Ni5Sb (Cmmm) was studied in LAK, where its density of states within about 0.4 eV of the Fermi level equals 1.248 states/eV per atom.